crystal & space group & case & theory & remark & result \\
\hline
gaseous GaFCl2 & - & name: dichlorofluorogallium & G0W0@ωB97X-D3(BJ)//ωB97X-D3(BJ) & not checked against measurements & vertical ionization energy from occupied level 2 (counted from the HOMO, degenerate levels as one) 12.8 eV; vertical ionization energy from occupied level 3 (counted from the HOMO, degenerate levels as one) 13.1 eV; vertical ionization energy from occupied level 4 (counted from the HOMO, degenerate levels as one) 13.7 eV; vertical ionization energy from occupied level 5 (counted from the HOMO, degenerate levels as one) 15.0 eV; vertical ionization energy from occupied level 6 (counted from the HOMO, degenerate levels as one) 15.1 eV; vertical ionization energy from occupied level 7 (counted from the HOMO, degenerate levels as one) 15.2 eV \\
a-In-Zn-O (cation ratio In:Zn = 5:1) & - & O atom (bonded to 3 In and 1 Zn at 2.04 to 2.34 Å), no defects, quench #5 & LAK on r2SCAN geometries & such values missed their lab check; a learned potential made the glass; the sign means little, as η is near 1 & C_Q (e²qQ/h) of ¹⁷O 2.42 MHz \\
AlGa3P4 & P-43m, no. 215 & Pt on the Ga site, alloy with ordered site occupancies & G0W0 from r2SCAN + r2SCAN relaxation energies & spin-orbit coupling matters here, and is left out; less sure for a partly filled d or f shell; a charge may not be stable; not converged with the cell's size; not checked against measurements & ε(3-/2-) − Ev 2.41 eV \\
inward diffusion of N at the Nb(110) surface & - & 1.6 N atoms/nm², from its most stable site up to 2.15 Å deep to that 2.15 to 4.3 Å deep & r2SCAN+rVV10 on rescaled rev-vdW-DF2 geometries & the same calculation in rev-vdW-DF2 missed its lab check & energy barrier for the entire pathway, neglecting zero-point vibrational energy 1.62 eV \\